* VPtSi (space group F-43m): GGA-PBE density of states within about 0.2 eV of the Fermi energy 0.818 states/eV per atom, average electron speed at the Fermi level 1.597 10⁵ m/s, spin polarization near the Fermi level 99.05 %, maximum local spin moment 1.007 μB
* Ni6SbSe2 (space group I4mm), using the Ni6SbTe2 cell parameters: PW91 density of states within about 0.2 eV of the Fermi energy 0.869 states/eV per atom
* Ti2PbSnO6 (space group Pmm2): GGA-PBEsol density of states within about 0.2 eV of the Fermi energy 0.391 states/eV per atom, spin polarization near the Fermi level -12.81 %, maximum local spin moment 0.274 μB
* B2 ruthenium aluminide (space group Pm-3m), at a pressure of 2 GPa: DFT-LDA density of states within about 0.2 eV of the Fermi energy 0.758 states/eV per atom, average electron speed at the Fermi level 5.776 10⁵ m/s
* TiWN2 (space group P-6m2), (0001) biaxial strain, ε = +1%: GGA-PBE (remark: doubtful: the average over energy may be far from the value at the Fermi level itself, and can even change the other way) density of states within about 0.2 eV of the Fermi energy 0.440 states/eV per atom
* VSnS4 (space group P-3m1): optB88-vdW (remark: doubtful) density of states within about 0.2 eV of the Fermi energy 0.321 states/eV per atom, spin polarization near the Fermi level 90.01 %
* NaLiTi2O4 (space group C2/m), (001) biaxial strain, ε = -1%: DFT-LDA density of states within about 0.2 eV of the Fermi energy 0.440 states/eV per atom
* SrZrZn4Si4 (space group P4mm): GGA-PBEsol (remark: doubtful) density of states within about 0.2 eV of the Fermi energy 0.302 states/eV per atom
* Co2CuAl2 (space group R-3m), (0001) biaxial strain, ε = -3.6%: GGA-PBE density of states within about 0.2 eV of the Fermi energy 1.118 states/eV per atom, spin polarization near the Fermi level -55.47 %, maximum local spin moment 1.263 μB
* CoI2 (space group R-3m), at 3 GPa: rev-vdW-DF2 density of states within about 0.2 eV of the Fermi energy 0.656 states/eV per atom, average electron speed at the Fermi level 3.281 10⁵ m/s, spin polarization near the Fermi level 94.59 %, maximum local spin moment 0.900 μB
* Li3Pb (space group Fm-3m), using the Li3Ge cell parameters: GGA-PBEsol density of states within about 0.2 eV of the Fermi energy 0.259 states/eV per atom, average electron speed at the Fermi level 9.550 10⁵ m/s
* ordered Sn0.625Ge0.375 (space group Cm), Cm-type order, 38% pairs of dissimilar atoms: GGA-PBEsol density of states within about 0.2 eV of the Fermi energy 0.127 states/eV per atom, energy relative to the Cm ordering with 75% unlike pairs 29.27 meV atom⁻¹